Simulation summary

According to r2SCAN+rVV10, hübnerite (MnWO4) has a net spin moment of 0.00 μB/atom.
According to DFT (r2SCAN), VCrBe4 (F-43m) has an average volume per atom of 9.6 Å³ per atom.
At the hybrid DFT (HSE06) level, Rh4Ge3Sb6Te3 (R3, no. 146) shows a calculated band gap of 0.44 eV.
At the hybrid DFT (HSE06) level, CuRhSe2 (P-3m1) shows a calculated direct band gap of 0.33 eV.
According to DFT (r2SCAN), Fe2GaO4 (Fd-3m, no. 227) has an E_f of -1.74 eV atom⁻¹.
According to hybrid DFT (HSE06), ZnThWO6 (Cm) has a calculated direct band gap of 3.77 eV.
According to DD-r2SCANH with spin-orbit coupling, LiLaTiO4 (I-4, no. 82) has a calculated band gap of 6.80 eV.
According to r2SCAN+U+rVV10, FeOsCl8 (Immm, no. 71) has a site magnetic moment (max.) of 3.87 μ_B, a saturation magnetic polarisation Js of 0.00 T and a magnetic energy difference ΔE = E_other − EFM (lowest-energy other order) of -140 meV per magnetic atom.
According to DFT (r2SCAN), Co2Mn2OS3 (C2, no. 5) has an average volume per atom of 17.1 Å³ per atom.
According to DFT-PBE, Sr4H2O3 (P-3m1, no. 164) (spin polarization neglected) has a mass per unit volume of 4.20 g/cm³ and an E_coh per atom of 4.18 eV atom⁻¹.
According to r2SCAN+U, KCrTiF6 (P4mm) has an average volume per atom of 15.3 Å³ per atom.
According to the free ion's multiplets, UBC (Cmcm, no. 63) has an effective magnetic moment of the free f ion at room temperature of 3.7 μ_B.